Computed values

Q: What does scalar-relativistic MP2 give for a two-atom system of uncharged Co and Sb in free space (lowest state found, referenced to the free atoms) (remark: not checked against measurements)?
A: The interatomic potential at 0.3 Å is 8611.4 eV, the interatomic potential at 0.6 Å is 1117.7 eV, the interatomic potential at 0.9 Å is 250.2 eV, the interatomic potential at 1 Å is 159.3 eV, the interatomic potential at 1.1 Å is 99.16 eV and the interatomic potential at 2 Å is -0.312 eV.

Task: estimate the rev-vdW-DF2 result for cyclo-CH(CH₂CH₃)CH₂CH₂CH₂CH₂CH₂ adsorbed on Ru(101̄5).
Answer: shortest C–Ru bond length between adsorbate and surface 2.53 Å, longest carbon-carbon bond length in the adsorbate 1.54 Å and C–H bond distance in the adsorbate 1.14 Å

Task: estimate the r2SCAN-D4//ωB97X-D3(BJ) result for the electron-attachment-induced cleavage of vapor-phase TaF₅ into neutral TaF₄ and the atomic fluorine anion (remark: not checked against measurements).
Answer: minimum energy thermochemically required for the reaction at 0 K 2.81 eV

Q: What does a collision-limit estimate on ωB97M(2)//PBE0-D3(BJ) give for the gas-phase reaction Si(CH2SiMe3)(OMe)3 → Si(OMe)3 + CH2SiMe3 (remark: not checked against measurements)?
A: The upper-limit estimate of log10(k_∞ / s⁻¹) at T = 200 °C is -25.2, the upper-limit estimate of log10(k_∞ / s⁻¹) at T = 300 °C is -17.2 and the upper-limit estimate of log10(k_∞ / s⁻¹) at T = 400 °C is -11.5.